## Mn₄Fe₈AlB₄ [No. 115]
r2SCAN meta-GGA results
epitaxial strain on MgO(001) at the optimal symmetry-conserving lattice match: 1.0 %
minimal coincident interface area (MCIA) with MgO(001) at 2% tolerance: 9 Å²
in-plane strain for the best simple symmetry-conserving match to (001)-oriented MgO: 1.0 %
misfit strain for the best simple lattice match to MgO(001): 1.0 %